supported Cu_3 cluster on a single layer of MoS₂, not reacted with the substrate | rev-vdW-DF2 (remark: the same calculation in r2SCAN+rVV10 missed its lab check) | energy of the heaped or upright form less the flat-lying form -0.19 eV
O vacancy whose neighbors include 2 N in place of 2 O, near the interface of a-HfO₂ on a-In₃GaZn₂O₈, in the amorphous In₃GaZn₂O₈, 0.5 Å away from interface 1 | HISS (remark: one site in one model; the glass itself may hold the carrier; the same calculation in HSE06 missed its lab check) | (0/-2) charge transition level above the VBM of amorphous In₃GaZn₂O₈ 2.88 eV